DFT results

At the r2SCAN meta-GGA level, AuInO2 (R-3m) (at 300 K) shows a frequency below which heat is carried in 100 nm grains (50%) of 95 cm-1 and a frequency below which heat is carried in 100 nm grains (90%) of 201 cm-1.
At the r2SCAN+rVV10 level, LaTeCl (No. 129) (temp. 600 K) shows a cubic forces at classical thermal displacements percent of harmonic of 23, a four phonon percent of heat carrying phonons scattering of 14 and a tunnelling percent of conductivity of 7.
According to r2SCAN meta-GGA, LiB(OH)4 (No. 61) has an isochoric specific heat at 298 K of 1.32 J/(g K).
According to r2SCAN meta-GGA, BaSrZr2O6 (No. 65) (remark: has imaginary modes) has an electronic permittivity of 4.36, a refractive index of 2.09, a birefringence of 0.010, a reflectance below the gap of 0.124, an electronic polarisability of 18.3 Å³ per formula unit and a highest polar longitudinal frequency of 717 cm-1.
At the r2SCAN meta-GGA level, ZnGeAsP (No. 160) (temp. 300 K) (remark: metallic, and in good metals electrons carry most of the heat; the lattice part leaves out scattering by electrons, so may be too high) shows a lattice thermal conductivity within one 100 nm grain (a) of 11 W/(m K), a lattice thermal conductivity within one 100 nm grain (b) of 11 W/(m K) and a lattice thermal conductivity within one 100 nm grain (c) of 5.6 W/(m K).
According to r2SCAN meta-GGA, Ba2BiO4 (No. 5) has an elastic constant (C44) of 55.0 GPa, an elastic constant (C55) of 40.4 GPa, an elastic constant (C66) of 40.3 GPa, an elastic constant (C15) of 4.4 GPa, an elastic constant (C25) of -3.0 GPa and an elastic constant (C35) of 2.5 GPa.
According to HSE06 + spin-orbit coupling, CB electrons in ScInS2 (No. 160) has a Seebeck coefficient at 300 K (doping 1e+18 per cm³) of -535 μV/K, a Seebeck coefficient at 300 K (doping 1e+19 per cm³) of -338 μV/K, a Seebeck coefficient at 300 K (doping 1e+20 per cm³) of -160 μV/K and a Seebeck coefficient at 300 K (doping 1e+21 per cm³) of -74 μV/K.
At the HSE06 hybrid DFT level, C4H6FN3Zn (No. 122) shows an electronic permittivity of 2.52, a refractive index of 1.59, a birefringence of 0.011, a reflectance below the gap of 0.052 and an electronic polarisability of 11.5 Å³ per formula unit.
At the HSE06 + spin-orbit coupling level, positive charge carriers (holes) in Bi3ScO6 (No. 148) shows a Seebeck coefficient at 900 K (doping 1e+18 per cm³) of 770 μV/K, a Seebeck coefficient at 900 K (doping 1e+19 per cm³) of 571 μV/K, a Seebeck coefficient at 900 K (doping 1e+20 per cm³) of 373 μV/K and a Seebeck coefficient at 900 K (doping 1e+21 per cm³) of 177 μV/K.
According to HSE06 + spin-orbit coupling, positive charge carriers (holes) in KNaSO4 (No. 164) (remark: The holes are so heavy that they may hop rather than move in bands, which the calculation assumes) has a Seebeck coefficient at 900 K (doping 1e+18 per cm³) of 895 μV/K, a Seebeck coefficient at 900 K (doping 1e+19 per cm³) of 697 μV/K, a Seebeck coefficient at 900 K (doping 1e+20 per cm³) of 498 μV/K and a Seebeck coefficient at 900 K (doping 1e+21 per cm³) of 300 μV/K.
At the r2SCAN meta-GGA level, BaSrZnN2 (No. 107) shows a percent change of axes for 1 percent of volume (a) of 0.41 and a percent change of axes for 1 percent of volume (c) of 0.19.
According to r2SCAN meta-GGA, Sc2TiO5 (No. 62) has a mean phonon frequency (Sc) of 251 cm-1, a mean phonon frequency (Ti) of 333 cm-1 and a mean phonon frequency (O) of 430 cm-1.